Simulation summary

Task: estimate the MACE-MPA-0 (machine-learned potential) result for Ti6Ga2As (space group P-62m).
Answer: modulus of rigidity (Hill average) 56.54 GPa, E_VRH 147.9 GPa, elastic stiffness constant C11 197.8 GPa, elastic stiffness constant C12 85.39 GPa, elastic stiffness constant C13 105.0 GPa and elastic stiffness constant C33 167.5 GPa

Q: What does r2SCAN+rVV10 give for the (10-10) surface of YNiSn (space group P-62m) (6.2 Å film) (remark: doubtful: it includes the strain energy of another functional's geometry)?
A: The specific surface energy is 1.67 J m⁻².

Task: estimate the WC result for the Cu2CdSiS4(100) surface (space group I-42m) (13.5 Å thick film).
Answer: ionization energy 5.92 eV

Task: estimate the PBEsol result for Pd3NiSb8 (space group R-3).
Answer: elastic stiffness constant C33 136.7 GPa, elastic stiffness constant C44 46.70 GPa, VRH Poisson's ratio 0.332, polycrystalline longitudinal sound velocity 4.196 km/s, polycrystalline transverse sound velocity 2.106 km/s and Debye temperature (elastic) 248.1 K